* reaction HI* → H* + I* on Si-terminated MnP-type RhSi(011) (axes b < a < c) precovered with 8.8 I per nm², 1.58 nm² cell: RPBE//rev-vdW-DF2 (remark: not checked against measurements; the layer rearranges into a higher form than its reference, and a lower one may exist) reaction energy (each species adsorbed separately) 0.86 eV
* dissociation of adsorbed CCHC to adsorbed CHC and C on the Ir(211) surface with atomic oxygen preadsorbed at a coverage of 5.5 nm⁻², 1.09 nm² cell: r2SCAN+rVV10//rev-vdW-DF2 (remark: not checked against measurements) reaction energy (each species adsorbed separately) -0.72 eV
* reaction CH3OH* → CH3* + OH* on Rh(111) precovered with 1.9 (MeCp) per nm², 1.57 nm² cell: optB88-vdW//rev-vdW-DF2 (remark: not checked against measurements) reaction energy (each species adsorbed separately) -0.24 eV
* 2×1-reconstructed Si0.5Ge0.5(100) surface, one H per dimer atom, etch step F2(g) → 2 F (together on the site's own Si), with the surface's Ge-Si and Si-H parted, and Ge-H formed (the first reaction of F2 near the Si-Ge dimer bond of (*Ge)2(*GeH)SiH), near the site: one Ge atom starts bonded to H at 1.54, Si at 2.40, Si at 2.41, Si at 2.44 Å, 1.22 nm² cell: r2SCAN+rVV10 (remark: not checked against measurements; one random arrangement of the alloy; other bonds change too) reaction energy (from the separated reactants to the product) -7.38 eV
* amorphous LaAlO3 network, reaction Al-O + HF → Al-F + H-O of one molecule with one Al-O bond, at one 1.79 Å bond picked as typical, with the attacked Al bonded to 4 O, and the leaving O to 2 Al and 1 La at angles of 93° and 126° to the bond: rev-vdW-DF2 on r2SCAN+rVV10 geometries (remark: the same calculation in r2SCAN+rVV10 missed its lab check on reaction energies; a learned potential made the glass; other bonds change too; the search is unsure in glasses with a metal; the molecule falls apart with no barrier; the attacked bond doesn't fully break; includes a lasting rearrangement of the glass) reaction energy (from the free gas and the empty glass, negative if favourable) -0.68 eV
* amorphous WO3 network, reaction W-O + HCl → W-Cl + H-O of one molecule with one W-O bond, mean over 3 typical bonds: PBE0-D3(BJ) on r2SCAN+rVV10 geometries (remark: the same calculation in r2SCAN+rVV10 missed its lab check on reaction energies; a learned potential made the glass; its cells are open ones, with large voids; the search is unsure in glasses with a metal; at some sites the attacked bond doesn't fully break) reaction energy (from the free gas and the empty glass, negative if favourable) 0.03 eV
* HCOOH* → COOH* + H* step on ruthenium(10-15) carrying 2.4 preadsorbed N,N'-dimethylacetamidinate (Me-amd) ligands per nm², 1.69 nm² cell, Me-amd: N,N'-dimethylacetamidinate: r2SCAN+rVV10//rev-vdW-DF2 (remark: not checked against measurements) reaction energy (each species adsorbed separately) -1.21 eV
* elementary step SiH2I2(ads) → SiHI2(ads) + H(ads) on CsCl-structured RuSi(110) terminated by both Ru and Si, at PF3 precoverage of 3.1 nm⁻², 0.97 nm² cell: RPBE//rev-vdW-DF2 (remark: not checked against measurements; it may split as it lands) reaction energy (each species adsorbed separately) -0.90 eV
* the reaction SiBrCH3* → CH3* + SiBr* on Si-terminated HfSi(210) (axes b < c < a): RPBE//rev-vdW-DF2 (remark: not checked against measurements) reaction energy (each species adsorbed separately) 1.03 eV
* unpassivated Al(111) surface, reaction SiH3* → SiH2* + H* (further dissociation; following SiH4 → SiH3* + H*; the grafted Si is bonded to one Al of the surface), 1.10 nm² cell: RPBE//r2SCAN+rVV10 (remark: not checked against measurements; other bonds change too) reaction energy 0.08 eV
* surface reaction SiH3N(C(CH3)(NCH(CH3)2))(CH(CH3)2)(ads) → iPr-amd(ads) + SiH3(ads) on Cu(111), iPr-amd: N,N'-diisopropylacetamidinate: RPBE//rev-vdW-DF2 (remark: not checked against measurements; a lower, chelated state may have been missed) reaction energy (each species adsorbed separately) -0.29 eV
* β-Si3N4(0001) slab covered with 6.0 Cl/nm² and 6.0 NH/nm², etch step (*N)2(*NH)SiCl + HF(g) + H2O(g) → (*N)2SiClF + *NH2 + H2O(g) (HF breaking the Si-N back bond (to *NH), with H2O as the proton's relay), 1.50 nm² cell: r2SCAN+rVV10 (remark: not checked against measurements; the path runs on past a lower adduct) reaction energy (from the separated reactants to the separated products) 1.30 eV, reaction energy (from the separated reactants to the adsorbed products, before desorption) 1.05 eV, desorption energy of the gaseous product 0.24 eV
* bare In0.5Ga0.5As(110), etch step ClF3(g) → ClF (near the surface, with no covalent bond to it) + F (on 1 As) + F (on 1 In) (ClF3 breaking its Cl-F bond), 1.46 nm² cell: r2SCAN+rVV10 (remark: not checked against measurements; a lower product lies off this path; the alloy is an ordered stand-in) reaction energy (from the separated reactants to the product) -4.24 eV
* (111) surface of palladium carrying 1.0 Cl per nm² on the terrace, etch step *Pd + *Cl → PdCl(g) (the Pd is an adatom, and takes Cl from the terrace), 1.05 nm² cell: r2SCAN+rVV10 (remark: not checked against measurements; r2SCAN+rVV10's magnetism here may be an artefact) reaction energy (to the adsorbed products, before desorption) 0.05 eV, reaction energy (to the adsorbed product in its lowest form found) -0.04 eV
* α-cristobalite SiO2(101) at a single-silanol coverage of 4.9 groups/nm², etch step (*NH)SiF(CH3)2 + HF(g) + NH3(g) → *NH2 + NH3(g) + SiF2(CH3)2(g) (HF breaking the last Si-N back bond, with NH3 as the proton's relay), 1.63 nm² cell: HSE06-D3(BJ)//r2SCAN+rVV10 with a CCSD(T) cluster correction (remark: not checked against measurements) reaction energy (from the separated reactants to the separated products) -0.50 eV, reaction energy (from the separated reactants to the adsorbed products, before desorption) -1.20 eV, desorption energy of both gaseous products 0.70 eV
* the reaction CH3CH2CH2N(CH3)CH3* → CH3CHCH2N(CH3)CH3* + H* on Ni/Si-terminated NiSi(010) (axes b < a < c): r2SCAN+rVV10//rev-vdW-DF2 (remark: not checked against measurements) reaction energy (each species adsorbed separately) -0.89 eV